Simulation summary

With r2SCAN, we obtain for SrLa₂Se₄(100) surface (I4̄2d) a γ_surf of 0.63 J m⁻².